Computed values

1. MoSc5N6 (C2/m): r2SCAN meta-GGA magnetic moment 0.00 μB/atom
2. InS (I4/mmm): r2SCAN meta-GGA magnetic moment 0.00 μB/atom
3. HfNi4Pd (F-43m): r2SCAN meta-GGA magnetic moment 0.20 μB/atom
4. Hf2Zr2C3O (R-3m): r2SCAN meta-GGA magnetic moment 0.00 μB/atom